Task: estimate the r²SCAN+rVV10 result for the reaction Zn(NMe3)2* + 2 F* → Zn vacancy + ZnF2(NMe3)2(g) at a top Zn atom (originally bonded to 5 F) on ZnF2(110) facet (1.65 nm² cell) (remark: not checked against measurements; a state may be metastable).
Answer: energy cost of releasing the etch product from the surface into the gas phase 3.22 eV

Q: What does ωB97M-V//r²SCAN+rVV10 give for the reaction Hf(HCOO)3* + F* → Hf vacancy + HfF(HCOO)3(g) at a top Hf atom (originally bonded to 6 F; already out on the surface, 6.3 Å from its lattice site) on fluorinated monoclinic HfO2(-111) surface at a F coverage of 18.3 nm⁻² (in a rebuilt form of the surface, 1.31 nm² cell) (remark: not checked against measurements; includes a rearrangement of the surface; the surface has many rebuilt forms, and lower ones may exist; the surface is metastable, as it has a lower form)?
A: The energy cost of releasing the etch product from the surface into the gas phase is 3.91 eV.